Calculated properties

According to r2SCAN+rVV10, Ga2BeTe2 (R-3m, No. 166) has an energy of formation of -0.2 eV/atom.
At the DFT-HSE06 level, Ac5GdO8 (P3m1, No. 156) shows a calculated band gap of 0.7 eV.
According to DFT-r2SCAN, Be2BO6N (Pma2, No. 28) has a density of 2.14 g/cm³, an energy above competing phases of -42 meV/atom and a cohesive energy of 5.51 eV/atom.
According to DFT-r2SCAN, TlOsO3 (P63/mmc) has a volume of 14 Å³/atom.
According to r2SCAN+rVV10, Zr2O6C (P-1, No. 2) has a density of 4.67 g/cm³, an energy above competing phases of 89 meV/atom and a cohesive energy of 6.99 eV/atom.
At the DFT-r2SCAN level, Pd2CaSeO6 (Cmmm, No. 65) shows a volume of 12 Å³/atom.
At the DFT-r2SCAN level, AlCo2V4B12 (Immm, No. 71) shows a net moment of 0.0 μB/atom.
At the DFT-PBEsol level, the (-111) face of Al2Ge2O7 (P1, No. 1) (remark: may be polar) shows a surface energy of 1.2 J/m2.
At the r2SCAN+rVV10 level, In2YN3 (P-3m1, No. 164) shows a density of 7.58 g/cm³, an energy above competing phases of 91 meV/atom and a cohesive energy of 4.69 eV/atom.
At the DFT-r2SCAN level, ScCr2Co (P4/nmm) shows a largest atomic moment of 2.67 μB, a magnetisation of 0.00 T and a size of the spin polarisation at Fermi level of 0.00 %.
At the DFT-r2SCAN level, ordered Na0.5Li0.5Ge (I-42d, No. 122) (no spin) shows an energy of formation of -0.2 eV/atom.
According to r2SCAN+U, LaCu3Ta2Tc2O12 (Pn-3) has a largest atomic moment of 1.59 μB, a magnetisation of 0.00 T and a lead of parallel spins over the best other order of -59 meV per magnetic atom.
At the DFT-r2SCAN level, Au3LaC3 (P-3m1, No. 164) shows an energy of formation of -0.4 eV/atom.
According to DFT-r2SCAN, Sc3ZrN (P63/mmc) has an energy of formation of -0.9 eV/atom.
At the r2SCAN+rVV10 level, the (102) surface of chalcopyrite ZnGeAs2 (I-42d) shows a surface energy of 0.9 J/m2.
According to DFT-r2SCAN, Sc2WCoOs4B2 (P4/mbm) (no spin) has a volume of 13 Å³/atom.
At the r2SCAN+rVV10 level, TaBF8 (P212121) shows a net moment of 0.0 μB/atom.
According to r2SCAN+rVV10, CrNCl (Pmmn) (remark: the magnetic order is undecided) has a net moment of 0.7 μB/atom.
According to DFT-HSE06, NaYbScS3 (C2/m) has a volume of 21 Å³/atom.
According to r2SCAN+U+rVV10, RuIrO5 (P21/c) has a volume of 11 Å³/atom.
At the DFT-r2SCAN level, Zn3MnVN4 (P-421m) shows a density of 5.60 g/cm³, an energy above competing phases of 84 meV/atom, a cohesive energy of 3.94 eV/atom and a states at Fermi level of 0.09 per eV per atom.
At the DFT-r2SCAN level, Bi4Ba3 (C2/m, No. 12) (no spin) shows a calculated band gap of 0.0 eV.
At the LAK level, ZnMg2P2 (P2_1/m, No. 11) shows a net moment of 0.0 μB/atom.
According to DFT-r2SCAN, CaBiFeB2O7 (Cmm2) has a volume of 11 Å³/atom.
According to r2SCAN+rVV10, GaHfF7 (Fddd) has a density of 5.79 g/cm³, an energy above competing phases of 20 meV/atom and a cohesive energy of 5.35 eV/atom.
At the DFT-r2SCAN level, Pt8OsFe7 (I4/mmm, No. 139) shows a density of 15.85 g/cm³, an energy above competing phases of 65 meV/atom, a cohesive energy of 5.64 eV/atom and a states at Fermi level of 0.66 per eV per atom.
As measured, ZnO (P63mc) has a band gap of 3.2 eV (300 K). At the DFT-HSE06 level, ZnO shows a calculated least direct gap of 2.53 eV.
According to DFT-r2SCAN, HfCu2O3 (P-1, No. 2) has a calculated least direct gap of 0.41 eV.
At the r2SCAN+rVV10 level, Mo2SnO5 (Cc, No. 9) shows a volume of 14 Å³/atom.
According to DFT-r2SCAN, InSc2O2 (I4/mmm, No. 139) has a shear modulus of 34 GPa and a Young's modulus of 88 GPa.
According to r2SCAN+rVV10, La2SbO5 (Pnma, No. 62) has an energy of formation of -3.0 eV/atom.
According to DFT-r2SCAN, ZnCoVTi2Si (P4/nmm, No. 129) has an energy of formation of -0.4 eV/atom.